formula	system	theory	remark	energy change from the bare film (per O replaced by 2 Cl, taking up HCl and giving off H2O, negative if favorable) [eV]
unsupported 8-cation-layer Hf0.5Zr0.5O2 (100) slab cleaved from the tetragonal P42/nmc phase	indices based on a 3.6 × 3.6 × 5.2 Å unit cell, alternating Hf/Zr layers, 1 substitution(s) of 2 Cl for one O per 37 Å² on each side	PBEsol on r²SCAN+rVV10 geometries	not checked against measurements; the bare film is only metastable	-2.521